Task: estimate the rev-vdW-DF2 result for the solid phase of RhF6 (molecular crystal, space group Pnma, 4 formula units per primitive cell, hypothetical packing copied from the Ir analogue) (remark: this method missed its lab check on differences between like compounds; this functional's sublimation energies depend on the pseudopotentials).
Answer: ΔE_sub (static, no vibrations) 37.9 kJ/mol, ΔH_sub(298 K) 32.9 kJ/mol, cohesive energy of the crystal relative to unrelaxed molecules 37.9 kJ/mol and intramolecular energy change on going from the crystal conformation to the relaxed gas-phase conformation 0.0 kJ/mol

Q: What does r²SCAN-D4/SMD//B3LYP-D4 give for OH⁻-induced splitting of Ge(GeH3)(SiH3)(OH)-SiH3 (SiGe model cluster) at its Ge–Si bond under aqueous conditions (3 additional explicit water molecules, 1 M etchant, associative mechanism) (remark: this method missed its lab check)?
A: The Gibbs energy change ΔG for forming the prereaction complex from the separated reactants at 25 °C is 3.8 kJ/mol, the first transition-state free energy with respect to infinitely separated reactants (germanium–oxygen bond formation and hydrogen transfer, 25 °C) is 27.9 kJ/mol, the ΔG(INT1, adduct) at 25 °C relative to separated reactants is 29.6 kJ/mol, the ΔG(separated reactants → Int2) at 25 °C, with the bond cleaved and a new substituent on the central atom is 77.4 kJ/mol, the ΔG‡ for H transfer via TS3 measured from the separated reactants at 25 °C is 75.6 kJ/mol and the Gibbs energy ΔG of the post-reactive complex relative to the reactants at infinite separation (25 °C) is 1.9 kJ/mol.

Q: What does rev-vdW-DF2 on r²SCAN+rVV10 geometries give for the reaction Al-O + H2O → Al-OH + H-O of one molecule with one Al-O bond in amorphous Al3O3N (lowest found in a search over such bonds) (remark: the same calculation in r2SCAN+rVV10 missed its lab check on reaction energies; a learned potential made the glass; the search is unsure in glasses with a metal)?
A: The Δ_rE relative to the infinitely separated molecule and glass, negative if exoergic is -0.65 eV.

Task: estimate the HSE06 on r²SCAN geometries result for a Zn atom (bonded to 4 O; 2.47 Å from the defect) at interstitial H (charge +1; as a hydroxyl; nearest metals Zn at 2.3 Å, Zn at 2.4 Å, Zn at 2.5 Å, Zn at 2.7 Å and Zn at 3.0 Å) in amorphous Ga-Zn-O with Ga:Zn = 1:5 (remark: such values missed their lab check; a learned potential made the glass).
Answer: ⁶⁷Zn quadrupolar coupling constant C_Q 24.7 MHz

Q: What does RPBE//rev-vdW-DF2 give for the reaction Ru(hfac)2* → Ru(CF3C(O)CC(CF3)O)(hfac)* + H* on Ru(0001) (hfac: hexafluoroacetylacetonate) (remark: this method puts whole depositions too far uphill)?
A: The ΔE of reaction with adsorbates at infinite separation is -0.18 eV.

Task: estimate the scalar-relativistic PBE0 result for an isolated neutral Ni–Ga atom pair (CM-frame energies, classical scattering off the repulsive wall of the lowest electronic state found) (remark: not checked against measurements).
Answer: σ_m at 100 eV 3.54 Å², σ_m at 300 eV 2.23 Å², σ_m at 1000 eV 1.18 Å² and σ_m at 3000 eV 0.602 Å²

Task: estimate the a mean-field microkinetic model on r²SCAN+rVV10//rev-vdW-DF2 (worse than guessing on published processes) result for thermal ALD of Rh on Rh(111) from Rh(C2H4)2Cp, then NH3 (doses: 10 Pa for 2 s then 100 Pa for 10 s, with 5 s purges) (remark: this model missed its lab check; the model has no sink for the precursor's carbon, so any that stays limits growth; the slab's lower magnetic state isn't used; no growth of Rh, with solid C favoured; that may be false, as this functional puts deposition too far uphill; not yet steady).
Answer: net growth per cycle of rhodium at a deposition temperature of 200 °C 0.00 atoms/nm²

Task: estimate the PBE0-D3(BJ)//ωB97X-D3(BJ) result for the gas-phase dissociative ionization e⁻ + GeMe3(OCH2CF3) → GeMe3 + OCH2CF3⁺ (rearranged) + 2 e⁻ (remark: not checked against measurements).
Answer: 0 K thermochemical limit for the reaction 11.92 eV

Task: estimate the transition-state theory on optB88-vdW//r²SCAN+rVV10 result for the reaction N-H* + Mo(MeCp)(CO)2(NO) → N-Mo(CO)2(NO)* + MeCpH (Mo(MeCp)(CO)2(NO) = dicarbonyl(methylcyclopentadienyl)(nitrosyl)molybdenum) at a full inhibitor layer of acetic acid (bound by AcOH + NH2* → C2H3O2* + NH3; 4.3 per nm²) on amorphous Si3N4 with 4.3 NH2 and 4.3 NH per 100 Å² of surface (at a gas pressure of 10 Pa, in a 1.16 nm² simulation cell) (remark: not checked against measurements; its edge-sharing tetrahedra may be unusually reactive; one patch of a glass that a learned potential made; the slab has a lower form; with estimated vibrations).
Answer: lg(k/s⁻¹) for the reaction starting from the adsorbed state, 250 °C -13.3

Task: estimate the r²SCAN+rVV10 result for a surface O atom (bonded to Hf, and to Hf of the adsorbate; accepting an H bond from O; 0.1 Å above the adsorbate-free surface's top heavy atom) beside the adsorbed product of the step O-H* + Hf(MeCp)2Me(OMe) → O-Hf(MeCp)2(OMe)* + CH4 on hydroxylated monoclinic HfO2(-111), with 2.3 terminal OH and 2.3 bridging OH per nm² (coverage 0.76 per nm²) (remark: the product may have lower forms).
Answer: bond length d(O-Hf) 2.03 Å, r(O_surf–Hf_ads) 1.93 Å and H···A hydrogen-bond length (accepted from O) 2.05 Å

Q: What does r²SCAN+rVV10 give for the reaction O-H* + Si(nPr)(OMe)3 → O-Si(OMe)3* + C3H8 (first ligand exchange) on α-cristobalite SiO2(101) terminated by 4.9 non-geminal single silanol groups per nm² (1.63 nm² surface cell)?
A: The transition-state Bader charge of the reacting O atom is -1.56 e, the transition-state Bader charge of the reacting H atom is 0.47 e, the transition-state Bader charge of the reacting Si atom is 3.25 e and the transition-state Bader charge of the reacting C atom is -0.68 e.

Q: What does a collision-limit estimate on r²SCAN-D4//PBE0-D3(BJ) give for the gas-phase reaction AlCl(NH2)2 → AlCl(NH2) + NH2 (remark: not checked against measurements)?
A: The log₁₀ of the upper-bound high-pressure-limit rate coefficient in s⁻¹ at 200 °C is -28.1, the log₁₀ of the upper-bound high-pressure-limit rate coefficient in s⁻¹ at 300 °C is -20.0 and the log₁₀ of the upper-bound high-pressure-limit rate coefficient in s⁻¹ at 400 °C is -14.4.

Q: What does B2GP-PLYP-D3(BJ)//ωB97X-D3(BJ) give for the gas-phase ion-pair formation e⁻ + SnCl3I → SnCl3⁺ + I⁻ + e⁻ (remark: not checked against measurements)?
A: The 0 K thermochemical limit for the reaction is 8.22 eV.

Q: What does ωB97M-V//ωB97X-D3(BJ) give for the gas-phase dissociation RuMeF2⁻ → RuMeF⁻ + F (remark: not checked against measurements; a structure keeps a stray imaginary mode)?
A: The dissociation energy at 0 K is 4.76 eV.

Q: What does rev-vdW-DF2 give for one In atom on a free-standing trigonal-prismatic (1H) TaS2 monolayer lacking one S atom in the upper face and the S atom directly beneath it (remark: the same calculation in r2SCAN+rVV10 missed its lab check)?
A: The E_ads at the most favorable site, referenced to the isolated atom, positive for binding is 2.92 eV, the transition-state energy for penetration relative to the free atom is -0.55 eV, the lowest-energy-site energy with respect to bulk indium is -0.49 eV, the E_f of the penetration transition state (μ_In = bulk In) is 1.87 eV, the energy at the most stable site relative to an adatom on the pristine sheet is 0.27 eV and the energy relative to an adatom on the pristine sheet at the transition state for passing through is 2.63 eV.

Q: What does DFT (r2SCAN) give for a Se–B defect pair (Se_Si–B_Si) in diamond cubic silicon (charge +1, C3v symmetry, local vibrational mode: the only one, 2-fold degenerate)?
A: The Δω_harm (¹¹B→¹⁰B at defect B) is 25.7 cm^-1.